Simulation summary

* Sc4AsS3 (I4/mmm, tetragonal): r²SCAN+rVV10 modulus of rigidity 64 GPa, E 159 GPa
* half-Heusler PbAuY: LDA modulus of rigidity 42 GPa, E 108 GPa
* Ni3In6Pb (Pmmn): r²SCAN modulus of rigidity 28 GPa, E 75 GPa
* Sc3TeS (Pnma, orthorhombic): r²SCAN modulus of rigidity 45 GPa, E 112 GPa